Computed values

RPA, on RPBE's structures gives a (0001)-oriented surface of trigonal Pt4Ag4Ga (space group P-3m1) (sites: 1) a RPA adsorption energy of O of 1.66 eV, an E_ads^RPA(OH) of 0.64 eV and a RPA adsorption energy of O relative to that of OH of 1.02 eV.

RPA, on RPBE's structures predicts that the (100) surface of rock-salt TaC (space group Fm-3m) (sites: 1) has a RPA adsorption energy of O of -0.45 eV.

RPA, on RPBE's structures predicts that a (0001)-oriented surface of rhombohedral Pt2CuAg (space group R-3m) (sites: 1) has a RPA adsorption energy of O of 1.39 eV, an E_ads^RPA(OH) of 0.81 eV and a RPA adsorption energy of O relative to that of OH of 0.58 eV.

RPA, on RPBE's structures gives a (001)-oriented surface of orthorhombic Pt2GaSb (space group Pmmn) (sites: 1) a RPA adsorption energy of O of 1.79 eV, an E_ads^RPA(OH) of 0.27 eV and a RPA adsorption energy of O relative to that of OH of 1.52 eV.